CHGNet 0.3.0 (machine-learned potential) gives Ge2STe (Pm) (+1.5% shear strain between [001] and [010]) a strain energy of -1.603 meV per atom and a shearing stress (τ) of -0.050 GPa.
PBE gives Ba2BiTaO6 (R-3) (+2% biaxial strain parallel to (0001)) a strain energy of 8.306 meV per atom and an average of the two in-plane principal stresses (tension taken as positive) of 4.228 GPa.